DFT (r2SCAN) run on Ga4FeMg (Pmma, No. 51) finished: mean Bader basin volume (Mg) = 6.7 Å³, mean Bader basin volume (Fe) = 14.4 Å³, mean Bader basin volume (Ga) = 18.7 Å³
r2SCAN+rVV10 run on K2RbOBr (P4/mmm, No. 123) finished: mean Bader basin volume (Rb) = 28.3 Å³, mean Bader basin volume (K) = 22.9 Å³, mean Bader basin volume (O) = 20.8 Å³, mean Bader basin volume (Br) = 49.7 Å³
DFT (r2SCAN) run on Cs6CdF8 (R-3) finished: mean Bader basin volume (Cs) = 34.1 Å³, mean Bader basin volume (Cd) = 14.3 Å³, mean Bader basin volume (F) = 17.1 Å³
DFT (r2SCAN) run on Mn7Ta6 (R-3m, No. 166) finished: mean Bader basin volume (Ta) = 16.7 Å³, mean Bader basin volume (Mn) = 13.4 Å³
DFT (r2SCAN) run on ThLaN2 (R-3m, No. 166) finished: mean Bader basin volume (La) = 21.0 Å³, mean Bader basin volume (Th) = 19.6 Å³, mean Bader basin volume (N) = 15.5 Å³
DFT (r2SCAN) run on AlGa2Pd8 (Immm, No. 71) finished: mean Bader basin volume (Pd) = 16.8 Å³, mean Bader basin volume (Ga) = 11.3 Å³, mean Bader basin volume (Al) = 6.8 Å³
DFT (r2SCAN) run on Mo14TiZr (Cmmm, No. 65) finished: mean Bader basin volume (Zr) = 13.2 Å³, mean Bader basin volume (Ti) = 10.2 Å³, mean Bader basin volume (Mo) = 16.5 Å³
DFT (r2SCAN) run on La12MgNi6 (Im-3) finished: mean Bader basin volume (La) = 29.8 Å³, mean Bader basin volume (Mg) = 37.6 Å³, mean Bader basin volume (Ni) = 23.0 Å³
DFT (r2SCAN) run on Mo6Ta5Zr (Immm, No. 71) finished: mean Bader basin volume (Zr) = 13.6 Å³, mean Bader basin volume (Ta) = 15.9 Å³, mean Bader basin volume (Mo) = 18.3 Å³
DFT (r2SCAN) run on Ru4MgSi3 (P4/mmm, No. 123) finished: mean Bader basin volume (Mg) = 4.5 Å³, mean Bader basin volume (Ru) = 16.5 Å³, mean Bader basin volume (Si) = 10.3 Å³
DFT (r2SCAN) run on Zn9MgCa2 (R-3m, No. 166) finished: mean Bader basin volume (Ca) = 13.9 Å³, mean Bader basin volume (Mg) = 8.4 Å³, mean Bader basin volume (Zn) = 19.6 Å³
DFT (r2SCAN) run on CrPdBa2O6 (P-3m1, No. 164) finished: mean Bader basin volume (Ba) = 23.2 Å³, mean Bader basin volume (Pd) = 10.6 Å³, mean Bader basin volume (Cr) = 6.7 Å³, mean Bader basin volume (O) = 13.0 Å³